compound & system & functional & remark & result \\
\hline
gaseous SiF(OEt) & name: ethoxofluorosilicon & ωB97M-V//ωB97X-D3(BJ) & - & cation relaxation energy (E$_{relaxed}$ − E$_{neutral}$ geometry) -0.67 eV \\
gaseous PbOCl2 & name: dichlorooxolead & ωB97M-V//ωB97X-D3(BJ) & - & cation relaxation energy (E$_{relaxed}$ − E$_{neutral}$ geometry) -0.39 eV; energy change on structural relaxation of the anion after vertical electron attachment -1.58 eV \\
gaseous ZrF4(NMe3) & name: tetrafluoro(trimethylamine)zirconium & ωB97M-V//ωB97X-D3(BJ) & - & cation total energy change from the neutral's equilibrium geometry to its own (a weakly bound complex of fragments) -1.94 eV \\
gaseous CF3CH=CHCF3 & name: (E)-1,1,1,4,4,4-hexafluoro-2-butene & ωB97M-V//ωB97X-D3(BJ) & - & cation relaxation energy (E$_{relaxed}$ − E$_{neutral}$ geometry) -0.43 eV \\
gaseous InHCl2 & name: dichlorohydridoindium & ωB97M-V//ωB97X-D3(BJ) & - & cation relaxation energy (E$_{relaxed}$ − E$_{neutral}$ geometry) -0.87 eV; energy change on structural relaxation of the anion after vertical electron attachment -1.30 eV \\
gaseous ZrCp(NMe2)3 & name: (cyclopentadienyl)tris(dimethylamido)zirconium & ωB97M-V//ωB97X-D3(BJ) & - & cation relaxation energy (E$_{relaxed}$ − E$_{neutral}$ geometry) -0.49 eV \\
gaseous TaOF3 & name: trifluorooxotantalum & ωB97M-V//ωB97X-D3(BJ) & - & cation relaxation energy (E$_{relaxed}$ − E$_{neutral}$ geometry) -0.89 eV \\
gaseous GeMe3(StBu) & name: (tert-butanethiolato)trimethylgermane & ωB97M-V//ωB97X-D3(BJ) & - & cation relaxation energy (E$_{relaxed}$ − E$_{neutral}$ geometry) -0.27 eV \\
gaseous CoI(CO)2 & name: dicarbonyliodocobalt & ωB97M-V//ωB97X-D3(BJ) & a ground state's spin is unsure; spin-contaminated; lacks the spin-orbit correction & cation relaxation energy (E$_{relaxed}$ − E$_{neutral}$ geometry) -0.14 eV \\
gaseous Sn(OH)(Me-amd) & name: (N,N'-dimethylacetamidinato)(hydroxo)tin & ωB97M-V//ωB97X-D3(BJ) & - & cation relaxation energy (E$_{relaxed}$ − E$_{neutral}$ geometry) -0.46 eV \\
gaseous MgI(OH) & name: hydroxoiodomagnesium & ωB97M-V//ωB97X-D3(BJ) & - & cation relaxation energy (E$_{relaxed}$ − E$_{neutral}$ geometry) -0.22 eV; energy change on structural relaxation of the anion after vertical electron attachment -0.54 eV \\
gaseous MnCl2 & name: manganese dichloride & ωB97M-V//ωB97X-D3(BJ) & spin-contaminated & cation relaxation energy (E$_{relaxed}$ − E$_{neutral}$ geometry) -0.33 eV \\
gaseous GeOF & name: fluorooxogermanium & ωB97M-V//ωB97X-D3(BJ) & spin-contaminated & cation relaxation energy (E$_{relaxed}$ − E$_{neutral}$ geometry) -0.89 eV \\
gaseous Co(CO)(NO)(PF3) & name: carbonyl(nitrosyl)(trifluorophosphine)cobalt & ωB97M-V//ωB97X-D3(BJ) & spin-contaminated & cation relaxation energy (E$_{relaxed}$ − E$_{neutral}$ geometry) -0.69 eV; energy change on structural relaxation of the anion after vertical electron attachment -0.55 eV \\
gaseous TiCl4(CO) & name: carbonyltetrachlorotitanium & ωB97M-V//ωB97X-D3(BJ) & - & cation relaxation energy (E$_{relaxed}$ − E$_{neutral}$ geometry) -1.04 eV; energy change on structural relaxation of the anion after vertical electron attachment -0.60 eV \\
gaseous HfCl3(dmp) & name: trichloro(3-dimethylaminopropyl)hafnium & ωB97M-V//ωB97X-D3(BJ) & - & cation relaxation energy (E$_{relaxed}$ − E$_{neutral}$ geometry) -1.23 eV \\
gaseous NbO(OH)2 & name: dihydroxooxoniobium & ωB97M-V//ωB97X-D3(BJ) & - & cation relaxation energy (E$_{relaxed}$ − E$_{neutral}$ geometry) -0.36 eV; energy change on structural relaxation of the anion after vertical electron attachment -0.15 eV \\
gaseous ZrCl(NMe2)2 & name: chlorobis(dimethylamido)zirconium & ωB97M-V//ωB97X-D3(BJ) & - & cation relaxation energy (E$_{relaxed}$ − E$_{neutral}$ geometry) -0.12 eV; energy change on structural relaxation of the anion after vertical electron attachment -0.08 eV \\
gaseous Hf(MeCp) & name: (methylcyclopentadienyl)hafnium & ωB97M-V//ωB97X-D3(BJ) & a ground state's spin is unsure; spin-contaminated & cation relaxation energy (E$_{relaxed}$ − E$_{neutral}$ geometry) -0.04 eV \\
gaseous CH3CHFCH3 & name: 2-fluoropropane & ωB97M-V//ωB97X-D3(BJ) & - & cation relaxation energy (E$_{relaxed}$ − E$_{neutral}$ geometry) -0.91 eV \\
gaseous ZnCl(NH2) & name: amidochlorozinc & ωB97M-V//ωB97X-D3(BJ) & - & cation relaxation energy (E$_{relaxed}$ − E$_{neutral}$ geometry) -0.39 eV \\
gaseous SiI(NMe2) & name: (dimethylamido)iodosilicon & ωB97M-V//ωB97X-D3(BJ) & - & cation relaxation energy (E$_{relaxed}$ − E$_{neutral}$ geometry) -0.36 eV; energy change on structural relaxation of the anion after vertical electron attachment -0.50 eV \\
gaseous Sc(SiH3)Cl2 & name: dichloro(silyl)scandium & ωB97M-V//ωB97X-D3(BJ) & - & ΔE$_{relax}$ (cation, neutral geometry → rearranged cation geometry) -1.61 eV; energy change on structural relaxation of the anion after vertical electron attachment -0.30 eV \\
gaseous CF2CFCF2 & name: pentafluoroallyl radical & ωB97M-V//ωB97X-D3(BJ) & - & cation relaxation energy (E$_{relaxed}$ − E$_{neutral}$ geometry) -0.42 eV; energy change on structural relaxation of the anion after vertical electron attachment -1.26 eV \\
gaseous MoFCl5 & name: pentachlorofluoromolybdenum & ωB97M-V//ωB97X-D3(BJ) & - & cation relaxation energy (E$_{relaxed}$ − E$_{neutral}$ geometry) -1.20 eV; energy change on structural relaxation of the anion after vertical electron attachment -0.26 eV \\
gaseous HfF2Cl & name: chlorodifluorohafnium & ωB97M-V//ωB97X-D3(BJ) & - & cation relaxation energy (E$_{relaxed}$ − E$_{neutral}$ geometry) -0.29 eV; energy change on structural relaxation of the anion after vertical electron attachment -0.02 eV \\
gaseous As(SH)3 & name: tris(sulfanyl)arsine & ωB97M-V//ωB97X-D3(BJ) & - & cation relaxation energy (E$_{relaxed}$ − E$_{neutral}$ geometry) -0.25 eV \\
gaseous NbOBr2 & name: dibromooxoniobium & ωB97M-V//ωB97X-D3(BJ) & - & cation relaxation energy (E$_{relaxed}$ − E$_{neutral}$ geometry) -0.38 eV; energy change on structural relaxation of the anion after vertical electron attachment -0.28 eV \\
gaseous GeF(NH2) & name: amidofluorogermanium & ωB97M-V//ωB97X-D3(BJ) & - & cation relaxation energy (E$_{relaxed}$ − E$_{neutral}$ geometry) -0.73 eV \\
gaseous VOCl3 & name: trichlorooxovanadium & ωB97M-V//ωB97X-D3(BJ) & - & cation relaxation energy (E$_{relaxed}$ − E$_{neutral}$ geometry) -0.33 eV; energy change on structural relaxation of the anion after vertical electron attachment -0.57 eV \\
gaseous FeCp(CO) & name: carbonyl(cyclopentadienyl)iron & ωB97M-V//ωB97X-D3(BJ) & a ground state's spin is unsure & cation relaxation energy (E$_{relaxed}$ − E$_{neutral}$ geometry) -0.43 eV \\
gaseous Rh(iPr-amd)(CO)2 & name: dicarbonyl(N,N'-diisopropylacetamidinato)rhodium & ωB97M-V//ωB97X-D3(BJ) & - & cation relaxation energy (E$_{relaxed}$ − E$_{neutral}$ geometry) -0.32 eV \\